Calculated properties

[GGA-PBEsol] BeSiBi₂ [I4̄2d]: B_0 = 52 GPa